Computed values

| formula | symmetry | system | functional | remark | result |
|---|---|---|---|---|---|
| Nb5IrRh4 intermetallic | P4/mmm | (101) facet, film 5.6 angstroms in thickness | HISS | - | calculated Eg 0.00 eV |
| VMo4Si3 | I4/mcm | - | r2SCAN+SOC | - | mean density of states in a window of roughly ±0.4 eV centred on EF 0.593 states/eV per atom |
| Pd5Au intermetallic | C2/m | (100) facet, film 11.3 angstroms in thickness | HSE12 | doubtful: it includes the strain energy of another functional's geometry | specific surface energy 1.24 J/m² |
| Ag2HfCl6 | P-31m | - | r2SCAN+D3(BJ) | doubtful | electron band mass 0.99 m_0 |
| LaRhGa intermetallic | P4/nmm | - | GGA-PBEsol | - | mean density of states in a window of roughly ±0.4 eV centred on EF 0.700 states/eV per atom |
| Ba2CaPt7Al2 intermetallic | C2/m | Ga-for-Al substitution, 1 of 6 replaced | GGA-PBEsol | - | mean density of states in a window of roughly ±0.4 eV centred on EF 0.388 states/eV per atom |
| La4Ti3O12 | R-3 | Mn substituting for Ti (site 2 of 2), 1 in 6 | r²SCAN | doubtful: differences from other cells or methods may come from unequal k-meshes, smearings or other settings | maximum spin magnetic moment on a single atom 2.557 μ_B |
| Sc4CoPd2Zn intermetallic | R-3m | neutral interstitial O atom, 32-atom supercell | GGA-PBEsol | - | mean density of states in a window of roughly ±0.4 eV centred on EF 0.659 states/eV per atom |